## SnW2O8 (space group C2/c, #15)
r2SCAN+U with the gap of HSE06, with independent particles results
film's extinction coefficient k at 193 nm: 1.36
film's refractive index n at 193 nm: 2.51

## YCuZn2Te4 (space group R3m, #160)
an optimally tuned hybrid (PBE-based) results
tuned share of exact exchange at short range: 36.4 %
spread of the Wannier function that it's tuned on: 3.26 Å²

## InAl3Sb4 (space group P3m1), carriers: holes
a model fitted to full electron-phonon transport (PBEsol, on bands fitted to HSE06's, with spin-orbit coupling) results
best power factor with holes, as a mean over directions, by a model fitted to full matrix elements: 14 μW/(cm K²)

## PrZn2N2 (space group P-3m1, #164)
DFT (PBEsol) results
volume: 13.1 Å³ per atom

## FeCoPt2 (space group P4/mmm, #123)
DFT (PBEsol) results
phonon-limited resistivity at 300 K along the best direction: 4.00 μΩ cm
mean spin polarisation of a current that phonons alone scatter: 87 %
size of the mean spin polarisation of a current that phonons alone scatter: 87 %
largest spin polarisation along any direction of a current that phonons alone scatter: 89 %

## RuSiSe (space group P21/c)
HSE06 hybrid DFT results
calculated band gap: 1.04 eV

## ordered Mg0.5Hg0.5SnP2 (space group I-4, #82), bands: hse06, direction: fastest, kelvin: 300, field: 100, length: 50
ensemble Monte Carlo (on r2SCAN's valleys corrected by HSE06) results
maximum drift velocity of electrons: 2.09 10⁷ cm/s
field at which electrons reach 90% of their maximum velocity: 9.1 kV/cm
field at the electrons' peak velocity: 13 kV/cm
fall of the electrons' velocity between the field of its maximum and twice that field: 23 %
drift velocity of electrons at 100 kV/cm: 0.88 10⁷ cm/s
mean energy of electrons at 100 kV/cm: 0.711 eV

## Cu3As (space group I-43d, #220)
r2SCAN meta-GGA results
formation energy: 0.00 eV per atom
observed: Cu3As (phase not stated): formation enthalpy = -11.7 kJ/mol (298 K)

## Ti3Nb2C3N2 (space group R-3m, #166)
r2SCAN meta-GGA results
net magnetic moment: 0.00 μB per atom

## Ca2YS3 (space group P-3m1, #164)
r2SCAN, from the optical spectrum results
plasma energy of the free electrons: 3.42 eV

## P2O5 (space group Fdd2, #43)
HSE06 hybrid DFT results
formation energy: -2.04 eV per atom
observed: formation enthalpy = -3096 kJ/mol for P4O10 (orthorhombic, 298 K)

## Cu2BeSiTe4 (space group I-4, #82)
r2SCANh results
electronic permittivity: 9.21
lowest optical vibration at Γ: 65 cm⁻¹
highest vibration at Γ, with the longitudinal shift: 453 cm⁻¹

## ScHf3N4 (space group Cmmm, #65)
r2SCAN meta-GGA results
volume: 11.5 Å³ per atom

## BaTaO3 (space group Pm-3m)
r2SCAN+rVV10 results
plasma frequency along a: 4.94 eV
plasma frequency along b: 4.94 eV
plasma frequency along c: 4.94 eV
highest plasma frequency of any direction: 4.94 eV

## BaSnSb2 (space group I-42d, #122), temperature: 300, bands: hse06
Boltzmann transport at a constant relaxation time (r2SCAN's bands fitted to HSE06's, with spin-orbit coupling) results
Seebeck coefficient without doping at 300 K: -21 μV/K

## Ca2Mg3In (space group R-3m, #166)
isotropic Eliashberg theory in r2SCAN results
superconducting temperature by isotropic Eliashberg theory: 0.0 K

## Y7ZrW4N16 (space group P-1, #2)
r2SCAN meta-GGA results
density: 6.53 g/cm³
cohesive energy: 6.58 eV/atom

## CuMg2AlTe4 (space group I-42m), wavelength: 355, thickness: 2000, diameter: 80, bias: 5, gap: HSE06, bands: semilocal
a photodiode's simulation (drift-diffusion, with HSE06's gap and AMSET on r2SCAN's bands) results
photodiode bandwidth: 11.49 GHz
quantum efficiency at 355 nm: 100 %
bandwidth-efficiency product: 11.49 GHz
saturation current density: 687.1 A/cm²

## V3Si2O8 (space group Pc)
r2SCAN+U results
shear modulus: 99 GPa
Young's modulus: 252 GPa

## Ba2La2Nd2Mg3HfTa2O18 (space group P-3, #147)
r2SCAN meta-GGA results
formation energy: -3.44 eV per atom

## Rb2Na2Sn2Sb2BrCl (space group R3m)
r2SCAN's bands fitted to HSE06's (with spin-orbit coupling) results
band gap of the bands used, in HSE06 with spin-orbit coupling: 0.94 eV

## BiTe (space group Fm-3m, #225)
r2SCAN+rVV10, for the best-conducting or the mean polarisation results
energy of the lowest plasmon for the best-conducting or the mean polarisation: 5.49 eV

## ScRh2Ga9 (space group I4/m)
r2SCAN meta-GGA results
formation energy: -0.38 eV per atom

## Mo2O5 (space group C2/c)
r2SCAN+U results
net magnetic moment: 0.00 μB per atom

## NaLiC12 (space group P-6m2, #187), spin-orbit: if heavy
r2SCAN with the coupling to phonons results
Sommerfeld coefficient γ in r2SCAN, with any correction for spin-orbit coupling: 7.99 mJ/(mol K²)

## Sr4Sn3O10 (space group I4/mmm, #139)
HSE06 hybrid DFT results
highest vibration at Γ, without the longitudinal shift, in HSE06: 766 cm⁻¹
strength of the strongest infrared line in HSE06: 2923 km/mol per formula unit
strength per volume of all the infrared lines in HSE06: 52.22 km/mol per Å³
share of the strongest infrared line in the strength of all, in HSE06: 24 %
frequency of the strongest infrared line in HSE06: 251 cm⁻¹

## CaHgO2 (space group C2/m)
a fit to the RPA's screening (on r2SCAN's bands) results
inverse range of the screening: 1.36 Å⁻¹

## MgP2 (space group I4122, #98)
r2SCAN meta-GGA results
volume: 21.6 Å³ per atom

## K2NaTlZn6O8 (space group P1)
r2SCAN meta-GGA results
volume: 14.4 Å³ per atom

## Sr4Ge3O10 (space group I4/mmm, #139), temperature: 300
r2SCAN meta-GGA results
lattice thermal conductivity in its best direction at 300 K by the Boltzmann equation in r2SCAN: 8.40 W/(m K)
mean lattice thermal conductivity with one isotope of each element at 300 K by the Boltzmann equation in r2SCAN: 7.20 W/(m K)
share of the heat-carrying phonons' scattering that is by four-phonon collisions at 300 K by the Boltzmann equation in r2SCAN: 7.0 %
free path beyond which half of the heat is carried at 300 K by the Boltzmann equation in r2SCAN: 23.8 nm
lattice thermal conductivity along a at 300 K by the Boltzmann equation in r2SCAN: 8.40 W/(m K)
lattice thermal conductivity along b at 300 K by the Boltzmann equation in r2SCAN: 8.40 W/(m K)

## Zr3O4 (space group I-4m2, #119)
r2SCAN meta-GGA results
density: 6.55 g/cm³
cohesive energy: 7.02 eV/atom
states at Fermi level: 0.484 per eV per atom

## YBeVO4 (space group Pnma, #62)
r2SCAN meta-GGA results
formation energy: -3.18 eV per atom